Ag2Au6Si (P-62m)
functional: r²SCAN
electric field gradient V_zz at Ag: 3.43 ×10²¹ V/m²
Ag-site field-gradient asymmetry parameter: 0.00
electric field gradient V_zz at Si: 1.29 ×10²¹ V/m²
Si-site field-gradient asymmetry parameter: 0.00

YMg2Cu4 (I4/mmm)
functional: r²SCAN
electric field gradient V_zz at Cu: 1.33 ×10²¹ V/m²
Cu-site field-gradient asymmetry parameter: 0.87
Cu NQCC (absolute value): 7.07 MHz
highest Cu NQR frequency: 3.95 MHz

C6H4Cl2N2NiO (P2/c)
functional: r2SCAN+rVV10
electric field gradient V_zz at Cl: -10.6 ×10²¹ V/m²
Cl-site field-gradient asymmetry parameter: 0.36
Cl NQCC (absolute value): 20.9 MHz
highest Cl NQR frequency: 10.7 MHz

Na4AuTl (Fmmm)
functional: r²SCAN
electric field gradient V_zz at Tl: -10.2 ×10²¹ V/m²
Tl-site field-gradient asymmetry parameter: 0.11

BaRhIn (P2_13)
functional: r²SCAN
electric field gradient V_zz at In: 18.6 ×10²¹ V/m²
In-site field-gradient asymmetry parameter: 0.00
In NQCC (absolute value): 347 MHz
highest In NQR frequency: 57.8 MHz

Ba2InPbP (P2_1/m)
functional: r2SCAN+rVV10
electric field gradient V_zz at P: 5.13 ×10²¹ V/m²
P-site field-gradient asymmetry parameter: 0.59

AgVS2 (P-6m2)
functional: r²SCAN
electric field gradient V_zz at Ag: -18.5 ×10²¹ V/m²
Ag-site field-gradient asymmetry parameter: 0.00
electric field gradient V_zz at V: -3.78 ×10²¹ V/m²
V-site field-gradient asymmetry parameter: 0.60
V NQCC (absolute value): 4.75 MHz
highest V NQR frequency: 0.978 MHz

Hg5Te4Se (R3m)
functional: r2SCAN+rVV10
electric field gradient V_zz at Se: -5.95 ×10²¹ V/m²
Se-site field-gradient asymmetry parameter: 0.00

La2SbS5 (Pbam)
functional: r²SCAN
electric field gradient V_zz at La: 6.32 ×10²¹ V/m²
La-site field-gradient asymmetry parameter: 0.59
La NQCC (absolute value): 31.5 MHz
highest La NQR frequency: 6.50 MHz
electric field gradient V_zz at Sb: -0.94 ×10²¹ V/m²
Sb-site field-gradient asymmetry parameter: 0.65

YVO4 (Cmcm)
functional: r²SCAN
electric field gradient V_zz at Y: 7.83 ×10²¹ V/m²
Y-site field-gradient asymmetry parameter: 0.60
electric field gradient V_zz at V: 1.69 ×10²¹ V/m²
V-site field-gradient asymmetry parameter: 0.15
V NQCC (absolute value): 2.13 MHz
highest V NQR frequency: 0.455 MHz

Ca2FeAsO6 (P4mm)
functional: r2SCAN+U
electric field gradient V_zz at As: 1.11 ×10²¹ V/m²
As-site field-gradient asymmetry parameter: 0.00
As NQCC (absolute value): 8.31 MHz
highest As NQR frequency: 4.16 MHz

Sc2TiP3 (C2/m)
functional: r²SCAN
electric field gradient V_zz at Ti: -0.40 ×10²¹ V/m²
Ti-site field-gradient asymmetry parameter: 0.25
Ti NQCC (absolute value): 2.40 MHz
highest Ti NQR frequency: 0.511 MHz

Cm2WN4 (Fddd)
functional: r²SCAN
electric field gradient V_zz at W: -28.7 ×10²¹ V/m²
W-site field-gradient asymmetry parameter: 0.85
electric field gradient V_zz at N: -2.29 ×10²¹ V/m²
N-site field-gradient asymmetry parameter: 0.79
N NQCC (absolute value): 1.13 MHz
highest N NQR frequency: 1.07 MHz

EuSnF7 (P2_1)
functional: r²SCAN
electric field gradient V_zz at Sn: -2.04 ×10²¹ V/m²
Sn-site field-gradient asymmetry parameter: 0.86

Y8ZnIn3 (P6_3mc)
functional: r²SCAN
electric field gradient V_zz at Zn: 2.60 ×10²¹ V/m²
Zn-site field-gradient asymmetry parameter: 0.00
Zn NQCC (absolute value): 7.66 MHz
highest Zn NQR frequency: 2.30 MHz
electric field gradient V_zz at In: -3.31 ×10²¹ V/m²
In-site field-gradient asymmetry parameter: 0.81

Zr4TiGa3 (Pmm2)
functional: r²SCAN
electric field gradient V_zz at Ti: -2.67 ×10²¹ V/m²
Ti-site field-gradient asymmetry parameter: 0.63
Ti NQCC (absolute value): 15.9 MHz
highest Ti NQR frequency: 3.27 MHz

Sr3Ni2Zn9 (Immm)
functional: r²SCAN
electric field gradient V_zz at Ni: 2.67 ×10²¹ V/m²
Ni-site field-gradient asymmetry parameter: 0.55
Ni NQCC (absolute value): 10.4 MHz
highest Ni NQR frequency: 5.48 MHz

PbAcAg2F8 (P-1)
functional: r²SCAN
electric field gradient V_zz at Ag: -5.06 ×10²¹ V/m²
Ag-site field-gradient asymmetry parameter: 0.88
electric field gradient V_zz at Pb: 4.84 ×10²¹ V/m²
Pb-site field-gradient asymmetry parameter: 0.86
electric field gradient V_zz at Ac: -8.82 ×10²¹ V/m²
Ac-site field-gradient asymmetry parameter: 0.71

Y2RuZn6 (P-3m1)
functional: r²SCAN
electric field gradient V_zz at Y: 3.78 ×10²¹ V/m²
Y-site field-gradient asymmetry parameter: 0.00
electric field gradient V_zz at Ru: 3.61 ×10²¹ V/m²
Ru-site field-gradient asymmetry parameter: 0.00
Ru NQCC (absolute value): 40.2 MHz
highest Ru NQR frequency: 12.1 MHz

Ca3InN (Pm-3m)
functional: r²SCAN
electric field gradient V_zz at Ca: -8.15 ×10²¹ V/m²
Ca-site field-gradient asymmetry parameter: 0.00
Ca NQCC (absolute value): 8.04 MHz
highest Ca NQR frequency: 1.72 MHz
electric field gradient V_zz at In: 0.00 ×10²¹ V/m²
electric field gradient V_zz at N: 0.00 ×10²¹ V/m²

Ca2Zn3Sn (Fmmm)
functional: r²SCAN
electric field gradient V_zz at Sn: 6.21 ×10²¹ V/m²
Sn-site field-gradient asymmetry parameter: 0.07

indium monobismuthide (InBi) (P4/nmm)
functional: r2SCAN+rVV10
electric field gradient V_zz at In: -2.36 ×10²¹ V/m²
In-site field-gradient asymmetry parameter: 0.00
In NQCC (absolute value): 44.1 MHz
highest In NQR frequency: 7.35 MHz
electric field gradient V_zz at Bi: -6.69 ×10²¹ V/m²
Bi-site field-gradient asymmetry parameter: 0.00

Sc6CrBi2 (P-62m)
functional: r²SCAN
electric field gradient V_zz at Cr: 3.41 ×10²¹ V/m²
Cr-site field-gradient asymmetry parameter: 0.00
Cr NQCC (absolute value): 12.4 MHz
highest Cr NQR frequency: 6.18 MHz
electric field gradient V_zz at Bi: 3.88 ×10²¹ V/m²
Bi-site field-gradient asymmetry parameter: 0.00

CsTe2O6 (R-3m)
functional: r²SCAN
electric field gradient V_zz at Cs: -0.87 ×10²¹ V/m²
Cs-site field-gradient asymmetry parameter: 0.00
Cs NQCC (absolute value): 0.072 MHz
highest Cs NQR frequency: 0.015 MHz